Computed values

When oxygen vacancy near the interface of silicon (001) with Al2O3 (2.8 Å into the amorphous Al2O3 from interface 1, the upper (001) face of Si against Al2O3, total charge 0, reaction: the O vacancy + H2 → 2 H on its cations) is calculated with HISS (remark: one path at one site in one model; not checked against measurements), the ΔE_IS vs. neutral site + H2(g) is 0.29 eV, the energy of the transition state with respect to the neutral site plus free H2 is 1.11 eV and the E_FS relative to neutral site + H2(g) is -0.98 eV.
We ran HISS on the (Ge_Si + N_i) complex in Si (total spin moment of 1 μB in the 0 charge state and 0 μB in the -1 charge state, with a metastable structure in the 0 charge state) (remark: such values missed their lab check) and found that its lattice relaxation energy in charge state 0, starting from the relaxed structure of charge state -1 is 0.18 eV, its Huang–Rhys S of the final charge state 0 after a vertical transition at the geometry of charge state -1 is 7.5, its effective vibrational quantum ħΩ at charge 0 along the generalized coordinate Q between charge states 0 and -1 is 24 meV, its lattice relaxation energy in charge state -1, starting from the relaxed structure of charge state 0 is 0.19 eV, its Huang–Rhys S of the final charge state -1 after a vertical transition at the geometry of charge state 0 is 10 and its effective vibrational quantum ħΩ at charge -1 along the generalized coordinate Q between charge states 0 and -1 is 18 meV.
We ran r2SCAN on r2SCAN+rVV10 geometries on the reaction Si-N + HCl → Si-Cl + H-N of one molecule with one Si-N bond in Si4O5N2 in non-crystalline form (single representative site, d(Si–N) = 1.73 Å, attacked Si coordination: 2 O + 2 N, leaving N coordination: 3 Si, ∠Si–N–Si = 107° and 129° to the breaking bond) (remark: barely checked against measurements; a learned potential made the glass; probably about 0.2 eV too low, to judge by coupled cluster on molecules; the attacked bond doesn't fully break) and found that its barrier height ΔE‡ relative to the infinitely separated molecule and glass is 1.67 eV and its E_TS − E(lowest state of the molecule beside the bond) is 1.87 eV.
We ran ωB97X-D3(BJ) on the reactant complex of the gas-phase ligand exchange Co(tmeda)Cl2 + Zn(C2H5)2 → Co(tmeda)(C2H5)Cl + Zn(C2H5)Cl (quartet; tmeda: tetramethylethylenediamine) and found that its Co–Cl separation for the bond that undergoes scission in the reaction is 2.22 Å, its Mayer bond order of the Co–Cl bond broken in the reaction is 0.80, its Zn–C separation for the bond that undergoes scission in the reaction is 1.98 Å, its Mayer bond order of the Zn–C bond broken in the reaction is 0.91, its Co–C distance (bond formed in the reaction) is 3.42 Å and its Co-C Mayer bond order (bond formed by the reaction) is 0.04.
We ran optB88-vdW//rev-vdW-DF2 on dissociation of adsorbed CH3C(CH3)CH3 into CH3C(CH2)CH3* and H* on Al-terminated NiAl(100) (remark: the same calculation in rev-vdW-DF2 missed its lab check) and found that its transition-state energy relative to the adsorbed reactant is 1.11 eV.
When the reaction Si-OH + H2S → Si-SH + H2O of one molecule with one Si-OH bond in OH-containing amorphous SiO2 (OH/Si molar ratio 1/6, cell composition Si36O75H6) (one 1.61 Å bond chosen for a low-energy saddle point, first coordination shell 4 O around the attacked Si and 1 H + 1 Si around the leaving O, whose bond angle is 125°) is calculated with PBE0-D3(BJ) on r2SCAN+rVV10 geometries (remark: barely checked against measurements; the glass is a bond-switching model; probably about 0.2 eV too low, to judge by coupled cluster on molecules; the highest of 2 saddles), the barrier height ΔE‡ relative to the infinitely separated molecule and glass is 1.24 eV and the E_TS − E(lowest state of the molecule beside the bond) is 1.67 eV.
We ran RPBE on a single Mo adatom at a B step (with a triangular microfacet) of Os(0001) (remark: the same calculation in r2SCAN+rVV10 missed its lab check on barriers) and found that its terrace migration energy for hopping, upper terrace is 0.637 eV, its hopping activation energy along the base of the step is 0.750 eV, its activation energy for hopping down over the step edge, starting at the upper edge is 0.678 eV, its Ehrlich-Schwoebel (ES) barrier, hopping mechanism, as descent saddle minus terrace saddle is 0.197 eV, its exchange barrier for interlayer transport down the step, measured from the upper-edge site is 1.036 eV and its excess energy of the exchange-descent transition state over the terrace-diffusion transition state is 0.556 eV.
We ran binary-encounter-Bethe (BEB) theory on G0W0 levels//ωB97X-D3(BJ) on gaseous VMe (name: methylvanadium) (remark: not checked against measurements) and found that its total electron-impact ionization cross section Q_ion(8 eV) is 0.204 Å², its total electron-impact ionization cross section Q_ion(10 eV) is 0.905 Å², its total electron-impact ionization cross section Q_ion(12 eV) is 1.73 Å², its total electron-impact ionization cross section Q_ion(15 eV) is 3.08 Å², its total electron-impact ionization cross section Q_ion(20 eV) is 4.99 Å² and its total electron-impact ionization cross section Q_ion(30 eV) is 7.26 Å².